{"formula": "cubic PbS(110)/hexagonal SrIn₂P₂(101̄0) stack", "xc": "r²SCAN+rVV10", "work of separation [J/m²]": 0.585, "shortest distance across [Å]": 2.60, "interface dipole [eV]": 0.536}
{"formula": "interface of Ag₀.₅Na₀.₅TaO₃ with Sr₀.₅Ca₀.₅Sn₀.₂₅Ti₀.₇₅O₃, pseudomorphic on K₀.₅Ag₀.₅TaO₃(001)", "xc": "a dielectric-dependent hybrid + SOC", "remark": "this method failed a lab check: barrier for electrons", "electron barrier from the first layer into the second [eV]": -0.104}
{"formula": "rhombohedral PdCoO₂(0001)/orthorhombic LaRhO₃(110) stack", "xc": "r²SCAN+rVV10", "shortest distance across [Å]": 2.04, "interface dipole [eV]": 1.20}
{"formula": "GaZr₃C", "sg": "Pm3̄m", "xc": "r2SCAN meta-GGA", "volume [Å³/atom]": 18.2}